Computed values

tetragonal BaPt<sub>2</sub>P [P4/nmm] by the learned potential PET-MAD, at its own relaxed structure and not DFT's → MLIP-relaxed volume 22.72 Å^3/atom, formation energy ΔE<sub>f</sub> with structures relaxed and evaluated by a machine-learned interatomic potential -1.022 eV atom⁻¹, energy relative to competing phases from a machine-learning potential at its own optimized geometries 92 meV atom⁻¹
cubic Ti<sub>6</sub>IrP [Pm-3] by the learned potential PET-MAD, at its own relaxed structure and not DFT's → MLIP-relaxed volume 15.26 Å^3/atom, formation energy ΔE<sub>f</sub> with structures relaxed and evaluated by a machine-learned interatomic potential -0.650 eV atom⁻¹, energy relative to competing phases from a machine-learning potential at its own optimized geometries 145 meV atom⁻¹